First-principles data

one C atom on free-standing pristine monolayer 1H-WSe2 by r2SCAN+rVV10 (remark: barely checked against measurements; a lower state that displaces an atom of the sheet isn't counted) → adsorption energy at the most favorable site (isolated-atom reference, positive if exothermic) 3.94 eV
Si2H6 adsorbed at 4.0 N(CH3)2 nm⁻² precoverage on the Si-terminated tetragonal WSi2(112) surface, 1.24 nm² cell by rev-vdW-DF2 → d_max(Si-H) within the adsorbate 1.50 Å, r(Si–Si) within the adsorbate 2.35 Å
cubic ZrN (Fm-3m, no. 225), (210) cleavage, with a stepped cut in a cell of 4.59 × 10.25 Å by RPBE on rescaled r2SCAN geometries (remark: not checked against measurements) → ideal work of separation to form two relaxed surfaces in the most favorable configuration found with r2SCAN 3.33 J/m²
second transition state in the aqueous cleavage of the Si-O bond of Si(CF3)(OH)2-OSiH3 (a cluster model of a low-k film or a silane's monolayer) by H3PO4, 3 further explicit waters, etchant at 1 mol/L, associative path; at this point: H transfer by ωB97M-V/SMD//B3LYP-D4 → Si(central)–O(leaving) Wiberg index 0.45, IAO partial charge of the central Si 1.74 e, IAO partial charge of the leaving oxygen atom -0.91 e
orthorhombic ZrSi2 (Cmcm, no. 63), vacancy-mediated osmium diffusion, on Zr's site, paired with a vacancy of Zr, axes c < a < b by RPBE on r2SCAN geometries (remark: not checked against measurements) → vacancy–solute binding energy, positive for attraction 0.14 eV
a free-standing (-111) film of 6 cation layers cut from monoclinic (P21/c) ZrO2, with 2 H2O taken up on each face, doped with 2 Al for Zr and 1 O vacancy per 44 Å² cell, dopants in the second cation layer by r2SCAN on r2SCAN+rVV10 geometries (remark: not checked against measurements) → ΔE_sol vs. corundum and monoclinic ZrO2 1.081 eV per Al
bare Al(111), N atom (in NH2; bonded to 2 H, and to 2 Al of the surface) of the adsorbed product of the step NH3 → NH2* + H* (NH3 dissociates at a bond to H), coverage 0.91 per nm² by r2SCAN on r2SCAN+rVV10 geometries (remark: the product may have lower forms) → ground-state Bader charge of N -1.78 e, final-state Bader charge of N, including the core-hole charge -1.53 e, change in adsorbate Bader electron population from the ground state to the core-hole state (overestimates electron transfer) 0.34
clean In0.5Ga0.5As(110), O atom (bonded to H and C, and to Ga of the surface) of intact adsorbed iPrOH, coverage 0.69 per nm² by r2SCAN ΔSCF on r2SCAN+rVV10 geometries (remark: not checked against measurements; the alloy is an ordered stand-in) → core-level O 1s binding-energy shift relative to O bonded to H and C in gaseous iPrOH -0.42 eV, initial-state part of the O 1s shift (relative to O bonded to H and C in gaseous iPrOH) 2.22 eV, final-state (screening) part of the O 1s shift (relative to O bonded to H and C in gaseous iPrOH) -2.64 eV